First-principles data

HISS+SOC predicts that half-Heusler TiIrAs(110) surface in No. 216 (4.2-Å-thick slab) has a conduction band minimum below the vacuum level of 3.81 eV. r²SCAN predicts that the (11-20) surface of Pb2Cd2SnSe5 in R-3m (4.2 Å film) has a conduction band minimum below the vacuum level of 3.39 eV. HSE06 predicts that orthorhombic CuAsSe2(100) surface in No. 33 (3.8-Å-thick slab) has a conduction band minimum below the vacuum level of 4.27 eV. LDA predicts that monoclinic Pb2Sn4S3Se3(110) surface in No. 10 (10.8-Å-thick slab) has a conduction band minimum below the vacuum level of 4.53 eV. PBEsol predicts that trigonal PbMn2Cl6(10-11) surface in No. 162 (12.4-Å-thick slab) has a conduction band minimum below the vacuum level of 4.25 eV. PBEsol gives orthorhombic CdHgOSe(100) surface in No. 29 (16.7-Å-thick slab) a conduction band minimum below the vacuum level of 5.22 eV. LDA gives tetragonal BaO2(100) surface (15.1-Å-thick slab) a conduction band minimum below the vacuum level of 1.76 eV. r²SCAN gives tetragonal Zn2GeTe4(101) surface in No. 121 (16.0-Å-thick slab) a conduction band minimum below the vacuum level of 4.34 eV. MVS gives cubic K2NaIrH6(110) surface in No. 225 (8.5-Å-thick slab) a conduction band minimum below the vacuum level of 1.63 eV. r²SCAN gives orthorhombic CuPS(010) surface in No. 62 (5.3-Å-thick slab) a conduction band minimum below the vacuum level of 3.64 eV. HISS+SOC gives the (100) surface of LiCdPSe4 in I-4 (12.4 Å film) a conduction band minimum below the vacuum level of 3.52 eV. PBEsol predicts that the (001) surface of RuSe2 in Pa-3 (6.0 Å film) has a conduction band minimum below the vacuum level of 4.41 eV. r²SCAN predicts that the (110) surface of Sn5SSe4 in I4/mmm (11.8 Å film) has a conduction band minimum below the vacuum level of 3.44 eV. rVV10 predicts that a sheet of SnZrO3 in R-3 (2 layers) has a conduction band minimum below the vacuum level of 2.76 eV. HSE06 predicts that rhombohedral AuCoO2(11-20) surface in No. 166 (10.0-Å-thick slab) has a conduction band minimum below the vacuum level of 4.15 eV. TM gives the (010) surface of CsRbPdSe2 in Imm2 (15.2 Å film) a conduction band minimum below the vacuum level of 3.23 eV. HSE06 predicts that a slab cut parallel to the (100) plane of Ca4GeS5 (roughly 9 angstroms thick, using the ordered phase's crystallographic axes, outermost calcium atoms replaced by cadmium) has a conduction band minimum below the vacuum level of 3.38 eV. r²SCAN predicts that the (11-20) surface of InGa3N2Sb2 in R3m (3.8 Å film) has a conduction band minimum below the vacuum level of 3.64 eV. HSE06 gives hexagonal CsH(10-10) surface in No. 194 (14.9-Å-thick slab) a conduction band minimum below the vacuum level of 0.42 eV. LDA gives the (101) surface of rutile MgF2 in P42/mnm (12.8 Å film) a conduction band minimum below the vacuum level of 2.72 eV. LAK predicts that a neutral Po vacancy in a sheet of RhPoBr (36-atom cell) (remark: doubtful) has a conduction band minimum below the vacuum level of 3.93 eV. r2SCAN+SOC predicts that monoclinic BaSnNb2O8(110) surface in No. 12 (10.0-Å-thick slab) has a conduction band minimum below the vacuum level of 2.52 eV. r²SCAN gives the (001) surface of YMoN3 in C2/c (11.5 Å film) a conduction band minimum below the vacuum level of 4.10 eV. r2SCAN+rVV10 predicts that the (010) surface of LiC2HO2 in P-1 (9.4 Å film) has a conduction band minimum below the vacuum level of 3.23 eV.